DD-PBE0 on HSE06 geometries run on w-AlN, complex of an O substitutional on N and a Li substitutional on Al, charge 0, spin 1/2, about Cs symmetry, nucleus: Al with 4 N at 1.87 to 1.91 Å, 1.89 Å from the atom with the most spin, mean of 2 alike (remark: the isotropic part lacks core polarization) finished: ²⁷Al Fermi contact coupling A_iso = -26.4 MHz, ²⁷Al anisotropic hyperfine constant b (A∥ = a + 2b) = 0.98 MHz
HSE06 hybrid DFT run on corundum (Al₂O₃), Ag substitutional on Al, charge 0, spin 1, about C3 symmetry, nucleus: Al with 6 O at 1.86 to 1.99 Å, 2.72 Å from the atom with the most spin (remark: the isotropic part lacks core polarization) finished: ²⁷Al Fermi contact coupling A_iso = -4.71 MHz, ²⁷Al anisotropic hyperfine constant b (A∥ = a + 2b) = 0.46 MHz